First-principles data

We ran r2SCAN+rVV10 on the band of the O-H stretch of hydrogen-bonded OH bonded to Si (one mode per cell) at the reacting site before the step O-H* + O-Ru(EtCp)* → (O)2Ru* + EtCpH (earlier: Ru(EtCp)(dmpd) binds at O-H and loses dmpd as Hdmpd; dmpd = 2,4-dimethylpentadienyl) on a-SiO2 surface at a coverage of 4.1 OH/nm² (1.5 nm² surface cell) (remark: such values missed their lab check in r2SCAN+rVV10; one small patch, and a learned potential made the glass) and found that its harmonic vibrational frequency is 2783 1/cm and its harmonic frequency with H replaced by D is 2039 1/cm.